Simulation summary

## diamond cubic Si in Fd-3m, N on Si's site next to interstitial H, charge 0, C3v symmetry
RPBE at r2SCAN's lattice results
H–Si bond length at the defect (64-site supercell, single k-point): 1.482 Å
mean N–Si distance over 3 neighbors of the defect N atom in a 64-site cell with one k-point: 1.854 Å